Calculated properties

Q: What does r2SCAN give for the (100) surface of VRuGa (I4mm) (10.5 Å film)?
A: The computed E$_{gap}$ is 0.00 eV.

Task: estimate the PBEsol result for TiCoNiZn (F-43m, cubic).
Answer: density of states within about 0.4 eV of the Fermi energy 0.760 states/eV per atom

Task: estimate the HSE06 result for the (001) surface of YRh4Ge2 (P42/mnm) (7.7 Å film).
Answer: computed E$_{gap}$ 0.00 eV

Q: What does HSE06 give for a nanosheet of MgMn$_{2}$Cl$_{6}$ (C2/m, monoclinic) (1 layer) (remark: not the ground state)?
A: The magnetic moment per atom is 1.11 μB/atom.

Task: estimate the r2SCAN result for $\mathrm{Ti_{V}}$ in Ca$_{3}$VN$_{3}$ (Cmcm, orthorhombic) (1 in 4).
Answer: a-axis lattice constant 8.565 Å, cell length b 10.37 Å, unit-cell edge length c 5.041 Å, doped-site bond distance d$_{avg}$, averaged over the 3 nearest neighbours 1.899 Å and relative variation of the volume per atom 1.065 %

Q: What does HSE06 give for La$_{2}$Zn$_{6}$Ge$_{3}$ (P-62m, hexagonal)?
A: The density of states within about 0.4 eV of the Fermi energy is 0.117 states/eV per atom.

Task: estimate the HSE06 result for the (010) surface plane of Ni$_{2}$GaP (P2$_{1}$/c, monoclinic) (8.4 Å film).
Answer: E$_{vac}$ − E$_{F}$ 4.72 eV

Q: What does HSE06 give for Bi$_{2}$OS$_{2}$ (Cmc2$_{1}$, orthorhombic)?
A: The median optical excitation energy is 4.482 eV.

Task: estimate the PBEsol result for Mg4Ce2PtCu (Amm2).
Answer: mass density 6.106 g/cm3, mean NN distance 2.791 Å, a-axis lattice constant 8.147 Å, cell length b 4.253 Å, unit-cell edge length c 9.984 Å and average distance from Ce to its 13 nearest neighbors 3.274 Å

Q: What does PBEsol+DMFT give for neutral $\mathrm{La_{Co}}$ in CaLaCo$_{4}$P$_{4}$ (P4/mmm, tetragonal) (40-atom cell)?
A: The largest long-lived d-shell local moment in the paramagnetic state is 0.365 μB and the max. d-shell μ$_{inst}$ is 1.407 μB.

Q: What does r2SCAN give for CsAg2Br2Cl (Ama2)?
A: The electron band mass is 0.40 m0.

Q: What does PET-MAD-S 1.6 (machine-learned potential) give for neutral $\mathrm{v_{Sc}}$ in ScZrRu$_{2}$ (Fm-3m, cubic) (32-atom cell, from the pure elements)?
A: The formation energy is 4.78 eV.

Task: estimate the MACE-MPA-0 (machine-learned potential) result for the (100) surface plane of Cs$_{2}$MgI$_{4}$ (I4/mmm, tetragonal) (14.5 Å film).
Answer: surface energy per unit area 0.13 J/m2

Task: estimate the PBEsol+DMFT result for Mn$_{4}$Co$_{8}$SiGe$_{3}$ (Pm-3m, cubic).
Answer: largest long-lived d-shell local moment in the paramagnetic state 3.443 μB and max. d-shell μ$_{inst}$ 3.612 μB

Task: estimate the LDA result for the (11-20) surface plane of CaZnSi (P6$_{3}$/mmc, hexagonal) (4.2 Å film).
Answer: surface energy per unit area 1.41 J/m2

Task: estimate the r2SCAN0 result for neutral $\mathrm{Cd_{Sn}}$ in PbCdSn$_{2}$Se$_{4}$ (Pmmm, orthorhombic) (32-atom cell).
Answer: computed E$_{gap}$ (HOMO-LUMO) 0.000 eV